First-principles data

We ran transition-state theory on r2SCAN+rVV10 on the reaction [C5H14NSi]* + HfCl4 → Cl* + [C5H14NSi]HfCl3* at a full inhibitor layer of (dimethylamino)trimethylsilane (bound by SiMe3(NMe2) → SiC5H14N* + ½ H2; 2.0 per nm²) on clean W(110) (surface cell area 1.48 nm², p = 10 Pa) (remark: not checked against measurements; from a constrained structure, not a true saddle; the top may be a constrained point on the way into the layer; with estimated vibrations) and found that its log10 of the pre-exponential factor for the reaction from the adsorbed state in s⁻¹ at 250 °C is 11.6.
When the reaction O-[C3H9Si]* + NiCp2 → O-Ni(C5H5)* + [C3H9Si]C5H5 (NiCp2 = bis(cyclopentadienyl)nickel) at a full inhibitor layer of (dimethylamino)trimethylsilane (bound by SiMe3(NMe2) + H* → SiC3H9* + C2H7N; 2.8 per nm²) on a-SiO$_{2}$ (4.1 OH/nm²) (surface cell area 1.45 nm², p = 10 Pa) is calculated with transition-state theory on r2SCAN+rVV10 (remark: not checked against measurements; one patch of a glass that a learned potential made; the slab has a lower form; with estimated vibrations), the log10 of the pre-exponential factor for the reaction from the adsorbed state in s⁻¹ at 250 °C is 12.3 and the log k (base 10, k in s⁻¹) for the surface reaction from the adsorbed state at 250 °C is -18.6.